{"compound": "a-InGaZnO4 at a low density of 5.24 g/cm³", "system": "O atom (bonded to 2 Ga and 1 Zn at 1.83 to 1.95 Å), quenched structure 4, no defects", "method": "r2SCAN with semicore states", "remark": "such values missed their lab check; a learned potential made the glass", "quadrupole coupling C_Q of ¹⁷O [MHz]": 5.38}